DFT results

Crystal; Space group; Case; Method; IP [eV]
(11-20) STeZn2 surface; #156; 6.1 Å film; HSE06@PBE; 6.16